- SnHfO4 (P21212, no. 18): r2SCAN meta-GGA (remark: doubtful) hole effective mass mh* harmonically averaged over directions 2.342 mₑ
- Sn2LaKTe6 (P4/mmm, no. 123): revPBE (remark: doubtful) N(E) within ~0.2 eV of EF 0.415 states/eV per atom